Simulation summary

## orthorhombic Mo₂C (molybdenum hemicarbide) in Pbcn, interstitial In atom (Inᵢ)
RPBE on r2SCAN geometries results
remark: not checked against measurements
solution energy (against bulk In): 7.87 eV

## adsorbed Zn 4-mer on clean rutile-type TiO₂(110), lowest-energy isomer identified, without surface reaction
DFT (PBEsol) results
remark: the same calculation in r2SCAN+rVV10 missed its lab check; depends on the slab's thickness; the flat form isn't level
binding energy per atom against isolated adatoms (positive if bound): 0.71 eV
energy to detach one atom as an isolated adatom: 0.69 eV
energy per atom relative to the bulk metal: 0.62 eV
binding energy per atom against free atoms (positive if bound): 0.96 eV
energy to split into adsorbed clusters of 2 and 2 atoms: 0.71 eV

## interstitial H at the Σ3 (112)[1-10] symmetric tilt grain boundary in diamond-cubic Si, most stable interstitial site, charge -1, one solute atom per 1.45 nm²
r2SCAN meta-GGA results
remark: not checked against measurements; no finite-size charge correction
segregation energy from an interstitial site in bulk Si (negative if bound): -0.75 eV

## HfB2 in P6/mmm, Re migration by the interstitial mechanism
optB86b-vdW on r2SCAN geometries results
remark: not checked against measurements; may not be converged with the cell's size
solution energy at the highest saddle (against bulk Re): 14.70 eV

## reaction Hf(cyclo[CCHCHCHCH])Cp(NH)Cl* → Hf(cyclo[CCHCHCHCH])Cp(NH)* + Cl* on Hf/N-terminated HfN(100)
RPBE//rev-vdW-DF2 results
activation barrier from the adsorbed reactant: 0.90 eV

## tetragonal ordered Mg₀.₅Zn₀.₅Se in P4̄m2, interstitial H atom (Hᵢ), chemically ordered alloy
r2SCAN+rVV10 with HSE06 band edges results
remark: a lower state may be missing; the host's gap may be too narrow
transition level above valence band (+1/-1): 1.76 eV
transition level below conduction band (+1/-1): 1.18 eV

## Sn(N(CH₃)₂)3(SiH₃) + HN(CH₃)₂ product channel of the gas-phase Sn(N(CH₃)₂)4 + SiH₄ reaction
ωB97M-V//ωB97X-D3(BJ) results
remark: not checked against measurements
activation enthalpy at 298 K (from separated reactants, singlet path): 112.3 kJ/mol

## ordered Hf₀.₅Zr₀.₅O₂ in Pc, Ta–O complex (Ta_{Hf}–Oᵢ), polar orthorhombic phase, Hf and Zr in alternate (001) planes, charge -2, spin 1/2, about C1 symmetry, nucleus: Zr with 7 O at 2.03 to 2.30 Å, 3.42 Å from the atom with the most spin
r2SCAN on HSE06 geometries results
remark: not checked against measurements
quadrupole coupling eQVzz/h of ⁹¹Zr: 32.9 MHz

## hexagonal SiC (carborundum) in P6₃mc, C PKA, 4H structure, one of the nonequivalent lattice sites, 4-fold coordinated by Si, 192-atom simulation cell, T = 0 K, initial velocity along [0.01 0.04 -0.05 1] at 69° to a nearest-neighbor direction, aimed 0.1 Å wide of the Si atom 3.1 Å ahead
r2SCAN molecular dynamics results
greatest kinetic energy of any other atom (after a recoil of 35.7 eV): 14.6 eV
greatest kinetic energy of any other atom (after a recoil of 42.8 eV): 19.9 eV
greatest kinetic energy of any other atom (after a recoil of 51.4 eV): 26.1 eV
greatest kinetic energy of any other atom (after a recoil of 61.6 eV): 34.0 eV
greatest kinetic energy of any other atom (after a recoil of 67.5 eV): 38.2 eV
greatest kinetic energy of any other atom (after a recoil of 74 eV): 43.2 eV

## splitting of Al(CH₃)₃* into Al(CH₃)₂* and CH₃* on the aluminum-terminated (001) face of theta-CuAl₂ after preadsorption of 6.8 iodine atoms per square nanometer, supercell area of 1.46 nm²
harmonic transition-state theory on rev-vdW-DF2 results
remark: this method missed its lab check on clean surfaces' barriers; the surface itself rearranges; the layer rearranges into a higher form than its reference, and a lower one may exist; any barrier to entering the layer is left out; only an estimate, as no saddle converged
log10 of the reaction probability per collision from the gas (300 °C, if the layer doesn't block it): -8.7

## amorphous In-Ga-Zn oxide (In:Ga:Zn = 3:1:2), O atom (bonded to 1 In and 2 Ga; 2.84 Å from the defect) at an O vacancy holding two H (charge +2; as one H on metal and a hydroxyl; the missing O was bonded to 4 In; nearest metals In at 2.1 Å, In at 2.3 Å, In at 2.3 Å, In at 2.6 Å and Ga at 3.5 Å)
LAK on r2SCAN geometries results
remark: such values missed their lab check; a learned potential made the glass
quadrupole coupling C_Q of ¹⁷O: 4.53 MHz

## amorphous In-Ga-Zn oxide (In:Ga:Zn = 3:2:1), O atom (neighbours Ga at 1.85 Å (which has 3 O), Zn at 2.00 Å (4 O), Zn at 2.03 Å (4 O), In at 2.34 Å (6 O); 2.34 Å from the defect) at an O vacancy with one H 3.3 Å away (charge 0; as H on metal; the missing O was bonded to 1 Ga and 3 Zn; the metals nearest to the vacant site are Ga at 1.7 Å, In at 1.9 Å, Zn at 2.2 Å, Ga at 3.3 Å and In at 3.8 Å)
HSE06 on r2SCAN geometries results
remark: a learned potential made the glass; this form is never the stable one in HSE06
net s spin on the atom (in its PAW sphere): 0.006 electrons
net p spin on the atom (in its PAW sphere): 0.080 electrons